DFT results

Hf2ZrC3 in P-3m1, (10-10)-oriented surface, 5.7-Å-thick slab by DFT-PBE → density of states within about 0.2 eV of the Fermi level 0.675 states/eV per atom
HfTiNbN3 in Imm2, (010)-oriented surface, 4.4-Å-thick slab by DFT-PBE (remark: doubtful) → density of states within about 0.2 eV of the Fermi level 0.484 states/eV per atom
CsCl-type CoSi in Pm-3m, (110) surface, 5.8 Å film by DFT-PBE → density of states within about 0.2 eV of the Fermi level 0.602 states/eV per atom, spin polarisation near the Fermi level 3.81 %, largest spin moment on one atom 0.243 μB
HfTi3 in Imm2, (100)-oriented surface, 9.0-Å-thick slab by DFT-r2SCAN → density of states within about 0.2 eV of the Fermi level 0.811 states/eV per atom
1T-CrTe2, 2D sheet, N = 4 layers by DFT (LDA) → density of states within about 0.2 eV of the Fermi level 0.567 states/eV per atom, spin polarisation near the Fermi level 51.64 %, largest spin moment on one atom 2.872 μB
PtIr in R-3m, (11-20) surface, 9.6 Å film by DFT-PBE → density of states within about 0.2 eV of the Fermi level 1.548 states/eV per atom
hexagonal VSi2, (0001)-oriented surface, 4.2-Å-thick slab by DFT-r2SCAN → density of states within about 0.2 eV of the Fermi level 0.718 states/eV per atom
CoCuSi2 in Pmc2_1, (010)-oriented surface, 16.9-Å-thick slab by DFT-PBEsol → density of states within about 0.2 eV of the Fermi level 0.433 states/eV per atom
SrRu2As2 in I4/mmm by DFT-PBEsol → density of states within about 0.2 eV of the Fermi level 0.348 states/eV per atom
Fe2Ni in C2/m by DFT-PBE → density of states within about 0.2 eV of the Fermi level 0.805 states/eV per atom, spin polarisation near the Fermi level -36.42 %, largest spin moment on one atom 2.644 μB
TaSnSe4 in P2/m, 2D sheet, number of layers: 1 by r2SCAN+rVV10 → density of states within about 0.2 eV of the Fermi level 0.403 states/eV per atom
L11 NiCu, (10-10)-oriented surface, 3.6-Å-thick slab by optB88-vdW → density of states within about 0.2 eV of the Fermi level 1.440 states/eV per atom